Relaxed structures from a DFT study of the gas-phase protolysis WBr4F + HF → WBr3F2 + HBr

They can include metastable forms and fragments. Learned potentials proposed many of the starting structures.

A free molecule (4 Br, 1 F and 1 W atoms, doublet), relaxed in ωB97X-D3(BJ):
6
pbc="F F F"
W -0.067 -0.04 -0.087
Br 2.273 -0.411 0.039
Br -0.878 1.235 1.742
Br -0.494 -2.115 1.128
Br 0.286 1.995 -1.389
F -1.119 -0.665 -1.433

The products' complex (4 Br, 2 F, 1 H and 1 W atoms, doublet), relaxed in ωB97X-D3(BJ):
8
pbc="F F F"
W -0.029 0.213 0.527
Br -1.095 -2.013 0.344
Br 1.111 2.38 0.318
Br 0.539 -0.042 -2.181
Br -0.503 0.453 2.844
F 1.601 -0.621 0.631
F -1.55 0.957 -0.177
H -0.074 -1.328 -2.304

The reactants' complex (4 Br, 2 F, 1 H and 1 W atoms, doublet), relaxed in ωB97X-D3(BJ):
8
pbc="F F F"
W 0.306 0.35 -0.231
Br -0.43 1.444 1.767
Br 1.319 -1.475 1.145
Br 2.355 1.44 -0.643
Br -1 1.847 -1.632
F 0.173 -0.918 -1.55
F -1.607 -1.021 0.326
H -1.117 -1.666 0.818
